First-principles data

formula; case; functional; computed smallest direct gap [eV]
GeInSbSe₄; 2D sheet; rSCAN; 0.689